Task: estimate the r²SCAN result for Si(111)/WSi₂(110) heterointerface with In atoms occupying Si sites (1.95×10¹⁴ per cm²) (remark: the contact is strongly strained; an idealized interface; this method failed its lab check).
Answer: energy relative to the main interface site (in place of Si, in the interior of Si) 0.99 eV, energy relative to the main interface site (in place of Si, in the sixth atomic layer of Si) 0.95 eV, energy relative to the main interface site (in place of Si, in the third atomic layer of Si) 0.76 eV, energy relative to the main interface site (in place of Si, in the second atomic layer of Si) 0.00 eV, energy relative to the main interface site (in place of Si, in the first atomic layer of Si) 0.17 eV and energy relative to the main interface site (in place of Si, in the interior of WSi2) 2.46 eV

Task: estimate the r²SCAN result for 6H-SiC(000-1) contacted by OsB₂.
Answer: interface energy 1.76 J/m²

Task: estimate the r2SCAN+rVV10 result for cubic CuBr(110) on a cubic GaP(110) substrate (remark: not checked against measurements).
Answer: valence offset (film less substrate) 0.56 eV and conduction offset (film less substrate) -0.35 eV

Q: What does r²SCAN give for Ni2In3 on β-Ga2O3(100)?
A: The interface energy is 1.45 J/m².

Task: estimate the r2SCAN+rVV10 result for Cr(110) on InTaO4(−111) (wolframite structure) (remark: this method failed a lab check: a work of adhesion's change between two substrates).
Answer: work of separation 2.23 J/m², work of adhesion (at most twice the metal's surface energy) 2.23 J/m² and contact angle 107 degrees

Q: What does r2SCAN+rVV10 with HSE06 band edges give for hexagonal Ba₄Ta₂O₉(0001) on a rhombohedral Ca₂Pt₃O₈(0001) substrate?
A: The valence offset (film less substrate) is -1.10 eV and the conduction offset (film less substrate) is 1.53 eV.

Q: What does r2SCAN with HSE06 band edges give for GaOs/amorphous Al₂O₃ (remark: a learned potential made the glass; doubtful)?
A: The hole barrier is 4.305 eV.

Task: estimate the r²SCAN result for BeTe(001) contacted by NbO.
Answer: interface energy -1.29 J/m²

Task: estimate the r²SCAN result for largely disordered La₃Mo/amorphous Al₂O₃ (remark: a learned potential made the glass).
Answer: work function of the parted electrode 2.674 eV and unrelaxed work of separation 4.156 J/m²

Q: What does r2SCAN+rVV10 give for bcc Nb(111) grown on cubic Pd₁₃Te₃(111)?
A: The work of separation is 5.26 J/m², the shortest distance across is 2.67 Å and the contact potential is -1.00 eV.

Q: What does r²SCAN give for Ge(001)/NiGe(212) heterointerface with B atoms occupying Ge sites (1.55×10¹⁴ per cm²) (remark: the Fermi level reaches a band edge; an idealized interface; this method failed its lab check)?
A: The electron barrier is 0.40 eV and the hole barrier is -0.04 eV.

Q: What does r2SCAN with HSE06 band edges give for β-Ga₂O₃(001) contacted by ZrZn₂ (remark: this method failed its lab check)?
A: The electron barrier is 0.01 eV and the hole barrier is 4.17 eV.